First-principles data

Crystal, Symmetry, Method, Volume per atom [Å³/atom]
BaCa₄Ag₂, #11, r2SCAN meta-GGA, 36
Cs₂LaNpS₄, #164, r2SCAN+rVV10, 31